Crystal; Space group; Method; Result
C₁₄H₁₄BrNO₃; P1̄, no. 2; r²SCAN+rVV10; "electron effective mass along an axis tilted 3 degrees from [011̄] 1.3 mₑ; electron effective mass along an axis tilted 12 degrees from [111] 14 mₑ; me* (25° from [100]) 32 mₑ"
OsSrLi₃N₃; R3̄, no. 148; r2SCAN meta-GGA; "me* (∥ ab) 1.9 mₑ; c-axis electron effective mass 2.4 mₑ"
ScBa₂O₃Cl; P4/nmm, no. 129; r2SCAN meta-GGA; "me* (∥ ab) 0.52 mₑ; c-axis electron effective mass 1.4 mₑ"
C7H15BF3N3O3S; P-1; r²SCAN+rVV10; "electron effective mass along an axis tilted 22 degrees from [011] 5.3 mₑ; me* (9° from [100]) 17 mₑ"
C₁₂H₁₀N₂O₃; P1̄, no. 2; r²SCAN+rVV10; "conduction-band effective mass at 4° to the b direction 4.8 mₑ; me* at 7° from the (100) plane normal 25 mₑ"
TlNaCsBr₃; P2₁/m, no. 11; r²SCAN+rVV10; "electron m* (∥ b) 0.51 mₑ; me* at 10° from the (100) plane normal 1.0 mₑ; effective electron mass at 10° to the c direction 4.0 mₑ"
LaAcO2(O2); Cm; r2SCAN meta-GGA; "electron effective mass along an axis tilted 2 degrees from [101̄] 0.74 mₑ; electron m* (∥ b) 0.80 mₑ; electron effective mass along an axis tilted 3 degrees from [101] 7.1 mₑ"
CrRb₂Te₃O₁₂; R3̄m, no. 166; r2SCAN meta-GGA; "me* (∥ ab) 3.1 mₑ; c-axis electron effective mass 0.96 mₑ"
C₁₀H₁₈O₄; P2₁/c, no. 14; r²SCAN+rVV10; "electron m* (∥ b) 4.0 mₑ; c-axis electron effective mass 5.4 mₑ"
CsNaLiAs; P21/m; r²SCAN+rVV10; "electron effective mass along an axis tilted 19 degrees from [101] 0.17 mₑ; electron effective mass along an axis tilted 15 degrees from [101̄] 0.23 mₑ; electron m* (∥ b) 0.25 mₑ"
GdY2N3; P-3m1; r2SCAN meta-GGA; "me* (∥ ab) 0.16 mₑ; c-axis electron effective mass 0.17 mₑ"
NiMnTeO6; P42nm; r²SCAN+U; "me* (∥ ab) 0.49 mₑ; c-axis electron effective mass 2.7 mₑ"
Sn₂BaTe₃; Pmc2₁, no. 26; r²SCAN+rVV10; "me*[100] 0.16 mₑ; c-axis electron effective mass 0.30 mₑ; electron m* (∥ b) 0.84 mₑ"
CrSr₃N₄; Pmn2₁, no. 31; r2SCAN meta-GGA; "c-axis electron effective mass 1.3 mₑ; electron m* (∥ b) 1.6 mₑ; me*[100] 3.7 mₑ"
Cs3CeY2Te6; C2/m; r²SCAN+rVV10; "me*[100] 2.9 mₑ; electron m* (∥ b) 3.0 mₑ; effective electron mass along c* 3.8 mₑ"
C₂H₆O₂N₄; P2₁/c, no. 14; r²SCAN+rVV10; "electron effective mass along an axis tilted 14 degrees from [101̄] 1.2 mₑ; electron effective mass along an axis tilted 9 degrees from [101] 2.9 mₑ; electron m* (∥ b) 9.6 mₑ"